Computed values

K2Mn3F8 in C2/m by hybrid DFT (HSE06) => largest sphere-integrated Mn moment magnitude 4.26 Bohr magnetons